DFT results

Within r2SCAN+rVV10//rev-vdW-DF2, the reaction Ru(Me-amd)2(CO)2* + H* → Ru(Me-amd)(CO)2* + HMe-amd* on Ru(0001) precovered with 5.0 H per nm² (1.59 nm² cell, HMe-amd: N,N'-dimethylacetamidine, Me-amd: N,N'-dimethylacetamidinate) (remark: the same calculation in rev-vdW-DF2 missed its lab check on clean surfaces' barriers; the barrier may be far too high, as the path may not begin at the reactant's lowest pose; the saddle has no imaginary mode on a rigid slab; the search may have missed a lower arrangement of the layer; the barrier may be too low, as DFT didn't follow the whole path; DFT didn't follow the whole path) is found to have a reaction barrier referenced to the separately adsorbed reactants of 1.85 eV.

Within RPBE//rev-vdW-DF2, the reaction of adsorbed Ti(CH$_3$)$_2$ with adsorbed hydrogen to form adsorbed Ti(CH$_3$) and adsorbed CH$_4$ on Si/Ti-terminated C54-TiSi$_2$(131), with cell axes ordered a < b < c (remark: the saddle is only one stage's, and another may be higher; DFT didn't follow the whole path) is found to have a reaction barrier referenced to the separately adsorbed reactants of 1.38 eV.

the elementary step Rh(CH$_2$CHCH$_2$)$_2$* + O* → Rh(CH$_2$CHCH$_2$)(CH$_2$CHCH)* + OH* on Rh(100) was studied in RPBE//rev-vdW-DF2, where its reaction barrier referenced to the separately adsorbed reactants equals 0.82 eV.

Within r2SCAN+rVV10//rev-vdW-DF2, the elementary step Pt(CH$_2$CHCH$_2$)$_2$* + H* → Pt(CH$_2$CHCH$_2$)* + CH$_3$CHCH$_2$* on Pt(111) (remark: the same calculation in rev-vdW-DF2 missed its lab check; the saddle is only one stage's, and another may be higher; DFT didn't follow the whole path) is found to have a reaction barrier referenced to the separately adsorbed reactants of 1.16 eV.

Within rev-vdW-DF2, the reaction Ir(EtCp)(chd)* + O* → Ir(cyclo[CH2CHCHCHCHCH])(EtCp)* + OH* on Ir(100) (chd: 1,3-cyclohexadiene) (remark: this method missed its lab check; an adsorbed state has a lower form, perhaps behind a barrier; a lower path, on which other bonds change too, may exist) is found to have a reaction barrier referenced to the separately adsorbed reactants of 1.28 eV.

the reaction Zr(CH3O)(MeCp)2(CH3)* + H* → Zr(CH3O)(MeCp)2* + CH4* on Al-terminated D023-ZrAl3(110) was studied in optB88-vdW//rev-vdW-DF2 (remark: the same calculation in rev-vdW-DF2 missed its lab check), where its reaction barrier referenced to the separately adsorbed reactants equals 0.71 eV.

Within rev-vdW-DF2, the reaction SiH4* + Br* → SiH3* + HBr* on Si-terminated Mo3Si(110) precovered with 7.4 Br per nm² (1.35 nm² cell) (remark: this method missed its lab check on clean surfaces' barriers; the barrier may be too high, as the path starts above the reactants' lowest state; the layer rearranges into a higher form than its reference, and a lower one may exist; only an estimate, as no saddle converged) is found to have a reaction barrier referenced to the separately adsorbed reactants of 3.27 eV.